Pt5Al6O12 [P-62m, no. 189]; r²SCAN; density: 9.00 g/cm³; energy above competing phases: 78 meV/atom; cohesive energy: 5.87 eV/atom; states at Fermi level: 0.14 per eV per atom
Ni12GaTe20Br3 [P-3m1]; r2SCAN+rVV10; density: 6.85 g/cm³; energy above competing phases: 29 meV/atom; cohesive energy: 3.52 eV/atom; states at Fermi level: 0.47 per eV per atom
Ti12Al4C9 [C2/m, no. 12]; r²SCAN; density: 4.42 g/cm³; energy above competing phases: 39 meV/atom; cohesive energy: 6.41 eV/atom; states at Fermi level: 0.20 per eV per atom
ErCl2 [R3m, no. 160]; r2SCAN+D4; density: 5.28 g/cm³; energy above competing phases: 48 meV/atom
L12 ScPt3 [Pm-3m, no. 221], without spin polarization; r²SCAN; density: 16.63 g/cm³; cohesive energy: 6.39 eV/atom; states at Fermi level: 0.733 per eV per atom
Na4Mo3As3H [P21/m], no spin; r2SCAN+rVV10; density: 4.82 g/cm³; cohesive energy: 3.44 eV/atom; states at Fermi level: 0.301 per eV per atom
Ni3Nb7O20 [Amm2, no. 38]; r²SCAN; density: 5.59 g/cm³; energy above competing phases: 35 meV/atom; cohesive energy: 6.41 eV/atom
monazite-type ThSiO4; r²SCAN; density: 7.21 g/cm³; energy above competing phases: 13 meV/atom; cohesive energy: 7.28 eV/atom; vs observed: density = 7.2 g/cm³ (β, monazite type (huttonite), synthetic, from α-ThSiO4 at 1400 C)
TlCrTeO6 [P-31c, no. 163]; r²SCAN; density: 7.35 g/cm³; energy above competing phases: -2 meV/atom; cohesive energy: 4.18 eV/atom
MoOsB2 [P-6m2, no. 187]; r²SCAN; density: 11.87 g/cm³; cohesive energy: 6.71 eV/atom; states at Fermi level: 0.258 per eV per atom
RbNbSe2 [P21/m]; r2SCAN+rVV10; density: 5.75 g/cm³; energy above competing phases: 95 meV/atom; cohesive energy: 4.36 eV/atom; states at Fermi level: 0.31 per eV per atom
KIrO2 [P63/mmc, no. 194]; r²SCAN; density: 8.49 g/cm³; energy above competing phases: 52 meV/atom; cohesive energy: 4.54 eV/atom
ScHf3N5 [Cm, no. 8]; r²SCAN; density: 9.39 g/cm³; energy above competing phases: 4 meV/atom; cohesive energy: 7.21 eV/atom
TaAu12 [Im-3, no. 204]; r²SCAN; density: 18.01 g/cm³; energy above competing phases: 48 meV/atom; cohesive energy: 3.71 eV/atom; states at Fermi level: 0.41 per eV per atom
LuOsAl [Pnma, no. 62]; r²SCAN; density: 11.91 g/cm³; energy above competing phases: 63 meV/atom; cohesive energy: 5.83 eV/atom; states at Fermi level: 0.55 per eV per atom
Mg3Ti2N4 [P-3m1, no. 164]; r²SCAN; density: 3.76 g/cm³; energy above competing phases: 35 meV/atom; cohesive energy: 5.10 eV/atom; states at Fermi level: 0.18 per eV per atom
Sc3TaC3 [C2/m, no. 12]; r2SCAN+rVV10; density: 6.00 g/cm³; energy above competing phases: 5 meV/atom; cohesive energy: 7.04 eV/atom; states at Fermi level: 0.25 per eV per atom
Nb3HC2O [P-3m1, no. 164]; r²SCAN; density: 6.93 g/cm³; energy above competing phases: 86 meV/atom; cohesive energy: 6.66 eV/atom; states at Fermi level: 0.36 per eV per atom
Ti3Pd5In [P4/mmm, no. 123]; r²SCAN; density: 9.14 g/cm³; energy above competing phases: 15 meV/atom; cohesive energy: 4.71 eV/atom; states at Fermi level: 0.78 per eV per atom
MgNb8C6As4 [P2/m, no. 10]; r²SCAN; density: 6.88 g/cm³; states at Fermi level: 0.461 per eV per atom
Cu2FeInSe4 [I-42m, no. 121]; r2SCAN+rVV10; density: 5.65 g/cm³; energy above competing phases: 32 meV/atom; cohesive energy: 3.75 eV/atom
CeBiMg2Mo6O24 [P21, no. 4]; r²SCAN; density: 3.63 g/cm³; energy above competing phases: 39 meV/atom; cohesive energy: 5.54 eV/atom
tetragonal NbO(PO4); r²SCAN; density: 4.00 g/cm³; energy above competing phases: -37 meV/atom; cohesive energy: 6.12 eV/atom
NiPt4 [R-3m]; r²SCAN; density: 19.10 g/cm³; energy above competing phases: 11 meV/atom; cohesive energy: 5.55 eV/atom; states at Fermi level: 1.01 per eV per atom
AuGa3As2Te2 [P-4m2]; r²SCAN; density: 6.39 g/cm³; energy above competing phases: 51 meV/atom; cohesive energy: 3.10 eV/atom; states at Fermi level: 0.00 per eV per atom
2H-MoS2 [P63/mmc, no. 194]; r2SCAN+rVV10; density: 4.86 g/cm³; energy above competing phases: 5 meV/atom; cohesive energy: 5.04 eV/atom; vs observed: density = 5.06 g/cm³ (molybdenite), cohesive energy = 5.18 eV per atom
LiC2 [P6/mmm]; r²SCAN; density: 2.57 g/cm³; energy above competing phases: 215 meV/atom; cohesive energy: 5.45 eV/atom; states at Fermi level: 0.07 per eV per atom
KBa3Al5SiO12Te [P2, no. 3]; r²SCAN; density: 3.57 g/cm³; energy above competing phases: 18 meV/atom; cohesive energy: 5.99 eV/atom
SrCa(O2)2 [P4/mmm, no. 123]; r²SCAN; density: 4.08 g/cm³; energy above competing phases: 73 meV/atom; cohesive energy: 4.57 eV/atom
TlAgI2 [I4/mcm, no. 140]; r2SCAN+rVV10; density: 7.14 g/cm³; cohesive energy: 2.62 eV/atom
Rb2HfSi3O9 [P63/m, no. 176]; r²SCAN; density: 4.36 g/cm³; energy above competing phases: -34 meV/atom; cohesive energy: 6.25 eV/atom
Sr4Ca2CuNi4O15 [C2, no. 5]; r²SCAN; density: 5.13 g/cm³; energy above competing phases: 33 meV/atom; cohesive energy: 4.97 eV/atom